Q: What does r²SCAN+rVV10 give for Mg2ZrTi in P4mm, #99?
A: The volume is 21.1 Å3/atom.